DFT results

PET-MAD-S 1.6+D3(BJ) (machine-learned potential) run on As2S3 (C2/m) (remark: doubtful: it relaxed to a cell whose proportions differ from the given one's by over 8%) finished: lowest zone-center optical phonon frequency (negative if imaginary) = 52.99 1/cm
PET-OMat-S+D3(BJ) (machine-learned potential) run on Ta3SbO10 (Pm), +2.25% uniaxial strain along [010] finished: cell volume per atom = 14.3 Å3/atom
PBE run on Na6CSe (P-6m2) finished: cell volume per atom = 23.2 Å3/atom
SevenNet-0 (machine-learned potential) run on Cu3ZnMg2 (R-3m) finished: E_form = -0.17 eV per atom